First-principles data

W substituting for Sc (W<sub>Sc</sub>) in Sc<sub>2</sub>NO (space group #166) (substituted fraction x = 1/26) was studied in optB88-vdW, where its density of states within about 0.4 eV of the Fermi energy equals 0.269 states/eV per atom.
Within WC, a neutral H interstitial in Rh (space group Fm-3m) (27-atom cell) is found to have a density of states within about 0.4 eV of the Fermi energy of 1.377 states/eV per atom.
Within PBEsol, W substituting for Mo (W<sub>Mo</sub>) (8-fold site) in V<sub>4</sub>Mo<sub>3</sub>Co (space group #123) (substituted fraction x = 1/12) is found to have a density of states within about 0.4 eV of the Fermi energy of 0.937 states/eV per atom, a spin polarization P close to the Fermi level of 8.21 %, a total spin magnetic moment of the cell of 3.882 μB and a maximum local spin moment of 0.879 μB.
Within r²SCAN+SOC, a neutral vacant Hf site (Va<sub>Hf</sub>) in Ca<sub>2</sub>HfIr<sub>3</sub> (space group #194) (36-atom supercell) is found to have a density of states within about 0.4 eV of the Fermi energy of 0.645 states/eV per atom.
Pd substituting for Ir (Pd<sub>Ir</sub>) in B2 IrAl (space group #221) (substituted fraction x = 1/16) was studied in mBEEF, where its density of states within about 0.4 eV of the Fermi energy equals 0.332 states/eV per atom.
A neutral Al vacancy (next to 2 Al) in Y3CuAl3 (space group P-1) (28-atom cell) was studied in LDA, where its density of states within about 0.4 eV of the Fermi energy equals 0.935 states/eV per atom.
Pt substituting for Au (Pt<sub>Au</sub>) (site 3 of 3) in Sc<sub>3</sub>NiAu<sub>2</sub> (space group #164) (dopant: Pt, 8.33%) was studied in r2SCAN, where its density of states within about 0.4 eV of the Fermi energy equals 0.675 states/eV per atom.
Within r2SCAN, Ga substituting for Sn (Ga<sub>Sn</sub>) (site 2 of 2) in CaLaRu<sub>2</sub>Sn<sub>2</sub> (space group #99) (substituted fraction x = 1/8) is found to have a density of states within about 0.4 eV of the Fermi energy of 0.500 states/eV per atom.
A neutral Rh-on-Ti antisite in Mg3TiRh4 (space group R-3m) (32-atom cell) was studied in HSE06, where its density of states within about 0.4 eV of the Fermi energy equals 0.380 states/eV per atom.
Within MS0, Y<sub>2</sub>IrIn (space group #123) is found to have a density of states within about 0.4 eV of the Fermi energy of 0.529 states/eV per atom.
Within PBEsol, Cd substituting for Fe (Cd<sub>Fe</sub>) in Ruddlesden-Popper Sr<sub>3</sub>Fe<sub>2</sub>O<sub>6</sub> (substituted fraction x = 1/8) (remark: not the ground state) is found to have a density of states within about 0.4 eV of the Fermi energy of 0.370 states/eV per atom, a total spin magnetic moment of the cell of 29.29 μB and a maximum local spin moment of 3.310 μB.
Within HSE12, Y3PdAuAgIn3 (space group P3) is found to have a density of states within about 0.4 eV of the Fermi energy of 0.335 states/eV per atom.
Ti<sub>4</sub>CdCu (space group #59) was studied in PBEsol, where its density of states within about 0.4 eV of the Fermi energy equals 0.849 states/eV per atom, its Hill shear modulus equals 42.71 GPa, its Young's modulus (Voigt–Reuss–Hill average) equals 114.7 GPa, its highest Γ-point phonon frequency of the simulation cell equals 294.4 cm⁻¹, its Poisson's ratio (Hill) equals 0.343 and its longitudinal sound velocity v<sub>l</sub> (polycrystalline) equals 5.339 km/s.
Within PBEsol, ZrPd<sub>14</sub>Au (space group #123) is found to have a density of states within about 0.4 eV of the Fermi energy of 1.214 states/eV per atom.
A neutral vacancy on the W sublattice (V_W) in Mo₂WTiSi₈ (space group P4/mmm) (48-site supercell) was studied in HSE06, where its density of states within about 0.4 eV of the Fermi energy equals 0.200 states/eV per atom.
Pd substituting for Mg (Pd<sub>Mg</sub>) in Mg<sub>2</sub>VO<sub>4</sub> (space group #227) (substituted fraction x = 1/16) was studied in LDA, where its density of states within about 0.4 eV of the Fermi energy equals 0.348 states/eV per atom, its spin polarization P close to the Fermi level equals 91.46 %, its total spin magnetic moment of the cell equals 6 μB and its maximum local spin moment equals 1.110 μB.
Within vdW-DF3-opt1, W<sub>3</sub>AgRh<sub>8</sub> (space group #1) (distant pair) (remark: doubtful: the average over energy may be far from the value at the Fermi level itself, and can even change the other way) is found to have a density of states within about 0.4 eV of the Fermi energy of 0.714 states/eV per atom.
Within SCAN, CdI2-type zirconium(IV) telluride is found to have a density of states within about 0.4 eV of the Fermi energy of 0.272 states/eV per atom.
Ru<sub>3</sub>Pt (space group #194) was studied in GAM, where its density of states within about 0.4 eV of the Fermi energy equals 1.283 states/eV per atom.
Within HSE06, Zr<sub>4</sub>AsS<sub>5</sub> (space group #12) is found to have a density of states within about 0.4 eV of the Fermi energy of 0.344 states/eV per atom.
Within MVS, LiZrMn<sub>2</sub>Se<sub>6</sub> (space group #164) is found to have a density of states within about 0.4 eV of the Fermi energy of 0.315 states/eV per atom, a spin polarization P close to the Fermi level of 93.93 % and a maximum local spin moment of 3.915 μB.
Within r2SCAN, Ba<sub>4</sub>Pd<sub>3</sub>Cu (space group #25) is found to have a density of states within about 0.4 eV of the Fermi energy of 0.457 states/eV per atom.
Ti substituting for Nb (Ti<sub>Nb</sub>) in β-niobium hemicarbide (substituted fraction x = 1/18) was studied in HSEsol+SOC, where its density of states within about 0.4 eV of the Fermi energy equals 0.370 states/eV per atom.
Within HSE06, a neutral vacant O site (Va<sub>O</sub>) in La<sub>3</sub>GaO (space group #12) (30-atom supercell) is found to have a density of states within about 0.4 eV of the Fermi energy of 0.723 states/eV per atom.